DFT results

Formula & Symmetry & System & Functional & Remark & Result \\
\hline
Mn2OSe & #166 & - & PBE+U & - & density of states within about 0.2 eV of the Fermi level 0.173 states/eV per atom; mean Fermi velocity 4.279 10⁵ m/s; spin polarisation near the Fermi level 2.53 %; largest spin moment on one atom 4.538 μB \\
Al3PAs2 & #8 & - & r²SCAN & doubtful: it includes the strain energy of another functional's geometry & energy of formation -0.7 eV/atom \\
AlInP2 & #115 & -1% biaxial strain in the (001) plane & GGA-PBEsol & - & lattice constant a 3.970 Å; lattice constant c 11.46 Å; density 3.746 g/cm³; mean distance to the nearest neighbour 2.429 Å; shortest distance from Al to its first shell of neighbours 2.377 Å; longest distance from Al to its first shell of neighbours 2.389 Å \\
Hf2Au & I4/mmm & -2.25% uniaxial strain along [100], other dimensions held & GGA-PBEsol & - & mean distance to the nearest neighbour 2.926 Å; shortest distance from Au to its first shell of neighbours 2.926 Å; longest distance from Au to its first shell of neighbours 3.214 Å \\